compound	symmetry	system	theory	remark	result
Cu	Fm-3m, #225	ledge along [011] on the (100)-oriented surface, average over 8-fold coordinated Cu atoms (neighbors within 3.03 Å) on the stepped (7 -1 1) surface with 8.8 Å wide terraces and unreconstructed single-layer steps	DFT-PBEsol	-	outward displacement from the bulk position normal to the vicinal surface -0.04 angstrom; mean bond-length relaxation (d − d_bulk)/d_bulk -1.0 %; centre of gravity of the occupied d states referenced to the Fermi energy -2.46 eV
pyridine adsorbed on hydroxylated wurtzite ZnO(0001), with 5.6 bridging OH per nm²	-	molecular adsorption, coverage 0.92 nm⁻²	r2SCAN+rVV10	the slab has an unscreened polarization field; a bond of the surface opens	deformation energy of the surface 0.58 eV; adsorbate contribution to the deformation energy 0.02 eV; adsorbate-slab interaction energy, excluding deformation energies -1.47 eV; ΔEc,nl on adsorption (nonlocal dispersion term) -0.36 eV
Pd on S's site in free-standing monolayer PdS2 (pentagonal)	-	-	DFT-HSE06	such sites, shapes and spins missed their lab check	total magnetic moment (spin only) in charge state 0 0.0 μB; total magnetic moment (spin only) in charge state -1 1 μB
monoclinic HfO2	-	F_{O}, 3-fold Hf-coordinated O site, mean distance 2.08 Å, total magnetic moment 0 μB for q = +1 and 1 μB for q = 0	HISS + one-dimensional multiphonon theory with HSE06 coupling	from an extrapolated curve; near or past the s-wave limit, so it only shows fast capture; such values missed their lab check badly, and real capture can be far faster	σn (direct multiphonon, 300 K, q = +1) 2.6e-14 cm²